Calculated properties

(ethylcyclopentadienyl)(pyrrolyl)ruthenium adsorbed on a full inhibitor layer of acetylacetone (enol) (bound by Hacac → C5H7O2* + ½ H2; 3.4 per nm²) on pristine (100) surface of TiN (A = 1.78 nm² per cell) was studied in r²SCAN+rVV10 (remark: its electronic state is in doubt), where its minimum interatomic distance between H of the adsorbed molecule and C of the inhibitor layer equals 2.68 Å, its z(Ru, precursor) − z(top heavy atom, undisturbed layer) equals 3.7 Å and its net Bader charge of the adsorbed molecule equals 0.00 e. Tetrakis(dimethylamido)hafnium adsorbed on a full inhibitor layer of butanal (bound by butanal → C4H7O* + ½ H2; 6.1 per nm²), less one molecule per cell, on bare Co(0001) (1.47 nm² cell) was studied in r²SCAN+rVV10 (remark: the reference layer relaxed to a lower form), where its minimum interatomic distance between H of the adsorbed molecule and C of the inhibitor layer equals 2.75 Å, its z(Hf, precursor) − z(top heavy atom, undisturbed layer) equals 3.6 Å and its net Bader charge of the adsorbed molecule equals 0.01 e. Bis(ethylcyclopentadienyl)ruthenium adsorbed on a full inhibitor layer of imidazole (bound by imidazole → C3H3N2* + ½ H2; 6.1 per nm²) on clean Cu(111) (A = 1.48 nm² per cell) was studied in r²SCAN+rVV10, where its minimum interatomic distance between H of the adsorbed molecule and C of the inhibitor layer equals 2.62 Å, its z(Ru, precursor) − z(top heavy atom, undisturbed layer) equals 4.2 Å and its net Bader charge of the adsorbed molecule equals -0.01 e. Tetrakis(dimethylamido)hafnium adsorbed on a full inhibitor layer of aniline (bound by aniline → C6H6N* + ½ H2; 3.3 per nm²) on clean Ru(10-10) (A = 0.92 nm² per cell) was studied in r²SCAN+rVV10 (remark: crowded by its periodic images; r2SCAN+rVV10's magnetism here may be an artefact), where its minimum interatomic distance between H of the adsorbed molecule and C of the inhibitor layer equals 2.57 Å, its z(Hf, precursor) − z(top heavy atom, undisturbed layer) equals 1.7 Å and its net Bader charge of the adsorbed molecule equals -0.01 e.